Calculated properties

crystal & space group & case & functional & remark & result \\
\hline
the gas-phase protolysis Ni(acac)2 + CH3CH(CH3)OH → Ni(CH3CH(CH3)O)(acac) + Hacac & - & Hacac: acetylacetone (enol), acac: acetylacetonate & ωB97X-D3(BJ) & - & separation between the H and O atoms of the second reactant's reacting bond 0.96 Å; Mayer bond order (MBO) of the reactive H–O bond in the second reactant 0.98 \\
interstitial O near the interface of Al2O3 on Al0.25Ga0.75N(0001) & - & 0.9 Å into the amorphous Al2O3 from interface 1, the Ga face, (0001), of Al0.25Ga0.75N against Al2O3, bonded to 3 Al at charge +1, bonded to 3 Al at charge -2 & HSE06 & one site in one model; the defect moves or rebonds away from this site; this method missed its lab check; includes rebonding & mass-weighted structural difference between the equilibrium geometries in charge states 0 and -2 10.4 amu^½ Å \\
ordered Hf$_{0.5}$Zr$_{0.5}$O$_{2}$ & Pc, #7 & (Sc$_{Hf}$–Va$_{O}$) defect complex, O site, 2 Hf + 2 Zr neighbours at a mean 2.19 Å, net moment 1 μB at charge -2 and 0 μB at charge -3, metastable form at charge -3 & HSE06 & the pair isn't bound at some charges; the host itself traps this carrier about as well & (2-/3-) triple acceptor level above the valence band 5.53 eV; (2-/3-) triple acceptor level below the conduction band 0.08 eV \\
isolated H$_{2}$ molecule on free-standing monolayer 1H-MoSe$_{2}$ with one missing Se atom in the upper face & - & bond-broken, chemisorbed state & RPBE-D3(0) on r²SCAN+rVV10 geometries & one such state, which may not be the lowest & net magnetic moment 2 Bohr magnetons \\
amorphous indium gallium zinc oxide with an atomic ratio of In:Ga:Zn = 1:2:1 & - & In atom (bonded to 5 O; 3.29 Å from the defect) at an O vacancy holding one H (charge +1; as H on metal; the missing O was bonded to 2 In, 1 Ga and 1 Zn; nearest metals Zn at 2.0 Å, In at 2.2 Å, In at 2.3 Å, Ga at 2.5 Å and In at 3.3 Å) & r2SCAN & such values missed their lab check, which had only other elements; a learned potential made the glass & ¹¹⁵In C_Q -107 MHz; asymmetry parameter η of the electric field gradient tensor 0.43 \\
bare (111)-oriented silver surface & - & ordered monolayer of the amine C10H6F17N (R-NH2 → RNH2*, R = 1H,1H,2H,2H-perfluorodecyl), packing density 2.78 molecules/nm², 1 per supercell & r²SCAN+rVV10 on rev-vdW-DF2 geometries & not checked against measurements & grafting energy per molecule from the vapour onto the ungrafted surface (favourable when negative) -1.56 eV; work function Φ of the uncoated substrate 4.53 eV \\
4H-SiC(0001), with one H on each top Si atom & - & etch step (*C)3Si• + Br2(g) → (*C)3SiBr + Br(g) (the dangling bond taking Br from Br2), 0.98 nm² cell & RPBE//r²SCAN+rVV10 & not checked against measurements; on the hexagonally stacked one of this polytype's two terraces & E$_{des}$ of the gaseous product 0.14 eV \\
OH-terminated m-HfO$_{2}$(001) (7.6 bridging OH nm⁻²) & - & C atom (bonded to 3 H and C) of intact adsorbed EtSH, surface coverage 0.95 nm⁻² & r²SCAN ΔSCF on r²SCAN+rVV10 geometries & its lab check passed, but had no case like this & E$_{B}$(C 1s) (adsorbate-free surface E$_{vac}$ = 0, calibrated to one experimental line) 290.43 eV \\
Nb dissolved interstitially in a-SiCN:H with 39% H & - & total charge +2, E$_{F}$ halfway between the band edges, sample mean over cells with the metal at each cell's lowest-energy site & r2SCAN & not checked against measurements; the glass is a bond-switching model; the glass settled further in some cells & solution energy with bulk niobium as the reference state 4.00 eV; E$_{sol}$ (ref. free Nb atom) -2.42 eV \\
O vacancy near the amorphous ZrO$_{2}$/amorphous Al$_{2}$O$_{3}$ interface & - & a-Al$_{2}$O$_{3}$ side, 0.0 Å from interface 1, local coordination 2 Al + 1 Zr & HSE06 & one site in one model; this method missed its lab check & isotropic HFCC (91Zr) of the atom with the largest spin population, charge state +1 -44.8 MHz \\
quartz (SiO$_{2}$) & P3$_{2}$21, #154 & (P$_{Si}$–Sn$_{Si}$) defect complex, spin-polarized, total moment 1 μB at charge state 0 and 0 μB at charge state -1, not the lowest-energy structure but a metastable one at charge state -1 & HSE06 & - & generalised configuration coordinate offset ΔQ between the 0 and -1 charge states 4.71 amu^½ Å; maximum atomic displacement between charge states 0 and -1 0.55 Å \\
amorphous InGaZnO$_{4}$ surface carrying 6.9 × 10¹⁴ OH/cm² & - & band of the bend of OH bonded to Ga and In (one mode per cell) at the reacting site after the step O-H* + O-HfCl3* → (O)2HfCl2* + HCl (earlier: HfCl4 binds at O-H and loses Cl as HCl), 1.2 nm² surface cell & r²SCAN+rVV10 & not checked against measurements; one small patch, and a learned potential made the glass; the product may have lower forms & infrared intensity I$_{⊥}$ (per cell, field perpendicular to the surface plane) 24 km/mol \\
TS geometry for migration of atomic boron into the NiSi$_{2}$(111) surface terminated by Si & - & 2.0 B atoms per nm², between the lowest-energy surface and subsurface (depth ≤ 2.58 Å) sites & rev-vdW-DF2 & rough, as the saddle is mainly a motion of other atoms; the saddle leads to a state with a displaced host atom & B vib. freq. (fixed host, lower of 2 modes ⊥ to path) 418 cm⁻¹; B vibrational frequency (higher of two transverse modes, frozen lattice) 655 cm⁻¹ \\
C dangling bond (backed by three C, a C on a Si site of the top layer) with added S near the interface of SiO2 on the polar faces of 4H-SiC (model 4) & - & at a depth of 1.1 Å in 4H-SiC, measured from interface 1 between its Si face (0001) and SiO$_{2}$ & HISS & one site in one model; shallow levels aren't counted; a lower structure may be missing; a nearby site is lower; a lower state of another sort isn't counted; its depth differs with its charge & stable charge state q at E$_{F}$ = E$_{V}$ (4H-SiC) 1 e; q(E$_{F}$ = E$_{C}$), 4H-SiC -1 e \\
gas-phase DI process e⁻ + BBr$_{3}$(C4H8O) → BBr$_{2}$(C4H8O)⁺ + Br + 2 e⁻ & - & thf: tetrahydrofuran & CCSD(T)//ωB97X-D3(BJ) & not checked against measurements & thermochemical threshold E$_{th}$(0 K) 9.11 eV \\
conversion of surface-bound BH$_{3}$ to surface-bound BH$_{2}$ and one H adatom on Ir(111) with acac preadsorbed at an areal density of 3.1 nm⁻² & - & 1.61 nm² cell, acac: acetylacetonate & harmonic transition-state theory on r²SCAN+rVV10//rev-vdW-DF2 & the same calculation in rev-vdW-DF2 missed its lab check on clean surfaces' barriers; the layer has a lower arrangement that the search missed; the search may have missed a lower arrangement of the layer; any barrier to entering the layer is left out; no saddle was found on the path; further bonds break past the saddle & log10 of the unblocked reaction probability per gas-surface encounter at 300 °C (no blocking by the layer) 0.0 \\